monoclinic Ni3Fe3B2 (P21, No. 4), (10-1) face
functional: r²SCAN
surface energy: 2.5 J/m2

rhombohedral MoZrPbO6 (R3m, No. 160)
functional: r²SCAN
shear modulus: 43 GPa
Young's modulus: 114 GPa

orthorhombic kappa-gallium sesquioxide
functional: r2SCAN, for one domain at 0 K
size of the longitudinal piezoelectric coefficient d along c: 4.6 pC/N

Ba3NiO4 (I4/mmm)
functional: r2SCAN+rVV10
shear modulus: 39 GPa
Young's modulus: 104 GPa

FeAl2N3 (I-4m2)
functional: r²SCAN
formation energy: -1.1 eV/atom

rhombohedral CaTl2Te2 (R-3m, No. 166)
functional: rev-vdW-DF2
formation energy: -0.8 eV/atom

BaCaTaN3 (Cc)
functional: HSE06
computed least direct gap: 3.52 eV

cubic TaTiSr2O6 (Fm-3m, No. 225)
functional: r2SCAN+rVV10
formation energy: -3.4 eV/atom